Simulation summary

compound; symmetry; functional; result
N4Sc2Zr3; #164; r2SCAN+rVV10; volume per atom 13.1 Å^3/atom
BaCl6Cs4; #167; r2SCAN meta-GGA; "shear modulus 6 GPa; Young's modulus 17 GPa"